First-principles data

When the aqueous Y(OH)2(H2O)-OY(OH)2(H2O) + HCl reaction (Y–O cleavage, Y2O3 cluster model) (1 M pre-complexed etchant, +3 explicit H2O, new metal-ligand bond forms first) is calculated with ωB97M-V/SMD//B3LYP-D4 (remark: this method missed its lab check; includes the metal's uptake of water; the metal may hold too few waters; forms with a further bridge, which can be much lower, were left out), the electronic energy change on forming the reactant complex from the isolated reactants is -213.0 kJ mol⁻¹, the relative electronic energy of TS1 (Y–Cl bond forming, separated reactants = 0) is -199.2 kJ mol⁻¹, the electronic energy ΔE of the intact-bond intermediate with a new non-aqua ligand on the metal, measured from the isolated reactants is -216.3 kJ mol⁻¹, the electronic energy of the second saddle point (Y-O breaking) relative to the separated-reactant asymptote is -160.1 kJ mol⁻¹ and the electronic energy ΔE of the product complex referenced to the free reactants is -175.3 kJ mol⁻¹.
When cleavage on the (111) plane of Ir (space group Fm-3m, No. 225) is calculated with DFT (r2SCAN) (remark: this method missed its lab check; leaves out plastic flow and lattice trapping), the mode I Griffith fracture toughness is 1.80 MPa m^0.5.
When the reaction SiH2(OH)-SiH(SiH3)2 + F⁻ (Si-Si cleavage, aqueous, Si cluster model) (3 extra explicit H2O, [etchant] = 1 M, associative pathway) is calculated with PBE0-D3(BJ)/SMD//B3LYP-D4 (remark: this method missed its lab check), the ΔG of the reactant complex vs. separated reactants (25 °C) is 18.9 kJ mol⁻¹, the free energy of the Si–F bond-forming transition state TS1 relative to the isolated reactants at 25 °C is 41.8 kJ mol⁻¹, the Gibbs free energy at 25 °C of adduct intermediate Int1 referenced to the infinitely separated reactants is 34.1 kJ mol⁻¹, the ΔG(IM2) relative to isolated reactants (bond cleaved, new group on central atom, T = 25 °C) is 24.2 kJ mol⁻¹, the free energy of the third activated complex (H transfer) relative to the sum of the individual reactant free energies at 25 °C is 32.5 kJ mol⁻¹ and the Gibbs free energy of the product complex relative to the separated reactants at 25 °C is -38.0 kJ mol⁻¹.
When an isolated pair of neutral Mg and Ca atoms (lowest electronic state found, spin-unrestricted) is calculated with scalar-relativistic r²SCAN (remark: spin-contaminated, so the true ground state's may differ), the number of excess majority-spin electrons at a distance of 0.2 Å is 0.00, the number of excess majority-spin electrons at a distance of 0.8 Å is 0.00, the number of excess majority-spin electrons at a distance of 0.9 Å is 0.00, the number of excess majority-spin electrons at a distance of 1 Å is 0.00 and the number of excess majority-spin electrons at a distance of 2.2 Å is 0.00.
When Fe on Si's site in GeSi3 (space group P-4m2) (an ordered alloy, on the 2g site with 2 Si + 2 Ge neighbours at a mean 2.38 Å) is calculated with hybrid DFT (HSE06) (remark: less sure for a partly filled d or f shell; this method missed its lab check), the (0/1−) charge transition level above the VBM is 0.35 eV and the (0/1−) charge transition level below the CBM is 0.57 eV.
We ran DFT-PBEsol on a Na interstitial (Na_i) in rhombohedral AlLaO3 (space group R-3c, No. 167) (lowest-energy structure on the migration pathway) (remark: rough, as the host's stress is far from linear; not checked against measurements) and found that its defect relaxation volume in charge state +1 at E_F = E_VBM is 16.1 Å^3 and its Ω_rel for q = +1 with E_F at the conduction-band minimum is 14.9 Å^3.
We ran RPBE at r²SCAN's lattice on the H-F pair (H_i–F_i) in monoclinic O2Zr (space group P21/c, No. 14) (charge +1, C1 symmetry, local vibrational mode: the highest of 2, mainly a stretch of O-H) and found that its harmonic vibrational wavenumber is 3521 cm-1.
We ran CCSD(T)//ωB97X-D3(BJ) on gaseous BCl2(OiPr) (name: dichloro(isopropoxy)borane) (remark: not checked against measurements) and found that its vertical ionization energy is 11.35 eV and its adiabatic ionisation potential (AIP) is 10.54 eV.